NaYSeS (Cm) / TPSS (remark: doubtful: it includes the strain energy of another functional's geometry) / energy of mixing from NaYS2 and NaYSe2 in the R-3m structure: 5.554 meV/atom